Calculated properties

Ba₆BiAl(BO₃)₆ (R3̄, No. 148)
functional: G₀W₀@r2SCAN
calculated Eg (G0W0): 6.37 eV